DFT results

With r2SCAN+rVV10, we obtain for lithium tantalate (LiTaO3) in Cmcm, no. 63 (remark: doubtful: it includes the strain energy of another functional's geometry) a ΔE relative to R3c of 234.6 meV/atom.